Computed values

SnGe3 [P-4m2], -1% uniaxial strain along [110] by LDA => density of states within about 0.2 eV of the Fermi level 0.050 states/eV per atom, energy relative to the unstrained cell 0.590 meV/atom, uniaxial stress, positive in tension -0.726 GPa
Cu2 Li1 O4 Sc1 [P4/mmm, tetragonal] by SevenNet-l3i5 (machine-learned potential) => volume 10.4 Å³ per atom
Ba1 La1 Li1 O6 Te1 [F-43m, cubic], pressure: 4 GPa by HSE06@PBE => calculated smallest direct gap 5.753 eV
Co7 Ge6 Ti4 [Im-3m, cubic], uniaxial strain ∥ [111]: -1% by GGA-PBEsol (remark: doubtful) => density of states within about 0.4 eV of the Fermi level 0.609 states/eV per atom
Al4 Cd1 [R-3m, rhombohedral], uniaxial strain ∥ [11-20]: +2% by GGA-PBEsol => calculated band gap 0.00 eV
HfZr3Se8 [P-4m2], at 1 GPa by LDA => volume 22.4 Å³ per atom
Cu2 Ga1 O4 Sc1 [P-3m1, trigonal] by SevenNet-l3i5 (machine-learned potential) => shear modulus (Hill average) 47.21 GPa, Young's modulus (Hill average) 127.8 GPa, elastic constant C11 191.4 GPa, elastic constant C12 82.43 GPa, elastic constant C13 106.7 GPa, elastic constant C33 432.1 GPa
As1 In2 Sb1 [Pmn21, orthorhombic] by GGA-PBEsol => bulk modulus 48 GPa
In3 O6 Ti1 [R3, rhombohedral] by vdW-DF-cx => density of states within about 0.2 eV of the Fermi level 0.309 states/eV per atom, largest spin moment on one atom 0.000 μB
CdZnSi2S6 [R3] by GGA-PBEsol => density 3.844 g/cm³, mean distance to the nearest neighbour 2.282 Å, lattice constant a 6.007 Å, lattice constant c 17.68 Å, mean distance from the S site to its first shell of neighbours 2.298 Å
Al2 As1 Ga1 P2 [P3m1, trigonal] by GGA-PBE => hole mass (harmonic mean over directions) 0.210 m_e
Pd1 Te4 Ti1 [P-3m1, trigonal] by rev-vdW-DF2 => density 7.026 g/cm³, mean distance to the nearest neighbour 2.741 Å, lattice constant a 3.934 Å, lattice constant c 11.72 Å, mean distance from the Ti site to its 6 nearest neighbours 2.803 Å
Ge3 Si1 [R3m, rhombohedral], sheared by +3.6% between the [0001] and [11-20] axes by Tersoff (force field) (remark: without LO-TO splitting) => top optical phonon 434 cm⁻¹
Fe3 In1 O6 [R3, rhombohedral], biaxially strained by +3% in the (0001) plane by GGA-PBEsol (remark: doubtful) => energy relative to the unstrained cell 18.12 meV/atom
C1 In1 Sc1 Ta1 [P63mc, hexagonal], biaxially strained by +0.8% in the (0001) plane by GGA-PBE => density of states within about 0.2 eV of the Fermi level 0.273 states/eV per atom
Ga2 In1 Lu1 O6 [P-3m1, trigonal], biaxially strained by -2% in the (0001) plane by GGA-PBEsol => strain normal to the (0001) plane 2.119 %